Calculated properties

| Formula | Case | Theory | Remark | Copper-63 hyperfine interaction along the principal axis of weakest coupling [MHz] | Principal copper-63 hyperfine component of intermediate magnitude [MHz] | Principal value of A(⁶³Cu) with the largest magnitude [MHz] | A_iso^core(⁶³Cu) [MHz] |
|---|---|---|---|---|---|---|---|
| α-quartz SiO₂ | Cuᵢ-B_Si pair, charge -1, spin 1/2, about C2 symmetry, nucleus: Cu with 2 O at 2.07 Å and 1 Si at 2.34 Å, part of the defect and with the most spin | hybrid DFT (HSE06) | transition-metal guests' couplings missed their lab check; this charge is never the stable one; much of the isotropic part may be the PAW potential's error; the orbital term is left out, and may be large | 3173 | 3185 | 3285 | 24.4 |